RPBE on r2SCAN+rVV10 geometries gives single Mo atom on freestanding 1T-HfSe2 monolayer with two Se vacancies at nearest sites on opposite faces (remark: not checked against measurements; may not be converged; the empty opening is metastable) a barrier to pass through the sheet from its deepest site of 1.17 eV.
RPBE-D3(0) on r2SCAN+rVV10 geometries predicts that one Br atom on free-standing monolayer h-BN, four-atom hole around one N (that N and its three neighbours removed) (remark: r2SCAN+rVV10 missed the one such barrier measured; bonds of the sheet break open; the top is no saddle, but the path's highest minimum; only between two bound sites, not for getting free; leaving the opening costs more; partly strain, at r2SCAN+rVV10's lattice constant) has a barrier to pass through the sheet from its deepest site of 0.86 eV.